First-principles data

N at the O site near the GaN(0001) interface with Al₂O₃ on top, Ga-face (0001) GaN against a-Al₂O₃, interface 1, 1.1 Å into the amorphous side, local environment 2 Al + 1 Ga
functional: HSE06
remark: one site in one model; this method missed its lab check
Et − Ev (0/-1), GaN: 1.63 eV
trap depth below the GaN conduction band edge, 0/-1 transition: 1.58 eV
Fermi level above the amorphous Al₂O₃ VBM at which charge states 0 and -1 have equal formation energy: 2.17 eV
E_CBM(a-Al₂O₃) − ε(0/-1): 3.27 eV

•N≡Ga3 dangling bond with the N replaced by Se, near the interface of Si₃N₄ on polar-face GaN, interface 2 (Si₃N₄ on N-polar GaN(000-1)), 1.1 Å into the GaN
functional: TASK
remark: one site in one model; the defect moves or rebonds away from this site; its depth differs with its charge; the same calculation in HSE06 missed its lab check
Et − Ev (+2/0), GaN: 0.86 eV

Ga vacancy near the GaN(1-100)/SiO₂ interface, distance from interface 2 into GaN = 3.4 Å, 4 bonds to N
functional: TASK
remark: one site in one model; the defect moves or rebonds away from this site; the same calculation in HSE06 missed its lab check
Et − Ev (+3/+2), GaN: 1.32 eV

near-interface H interstitial at Al₂SiO₅ on GaN(0001), in GaN, 3.9 Å from the Ga-face GaN(0001)/Al₂SiO₅ interface (no. 1), bonded to 1 N for q = +1 and 3 Ga for q = -1
functional: HISS
remark: one site in one model; a metastable level in HSE06; the H stays a proton, with its electrons on the stack's own atoms; the same calculation in HSE06 missed its lab check
Et − Ev (+1/0), GaN: 4.00 eV

Ga vacancy near the interface of coherently strained Al₀.₅Ga₀.₅N on GaN(0001), 6.0-Å depth in Al₀.₅Ga₀.₅N relative to interface 2, where Al₀.₅Ga₀.₅N meets the (000-1) N-face of GaN, 4 bonds to N
functional: HISS
remark: one site in one model; the defect moves or rebonds away from this site; not converged with the cell's size; the same calculation in HSE06 missed its lab check
Et − Ev (+4/+3), GaN: 0.26 eV

Ga vacancy near the interface of coherently strained Al₀.₂₅Ga₀.₇₅N on GaN(0001), d = 6.2 Å from interface 1 into GaN, (0001) Ga-face of GaN abutting Al₀.₂₅Ga₀.₇₅N, NN: 4 N
functional: r²SCAN
remark: one site in one model; a metastable level in HSE06; the defect moves or rebonds away from this site; the same calculation in HSE06 missed its lab check
Et − Ev (+3/+2), GaN: 0.33 eV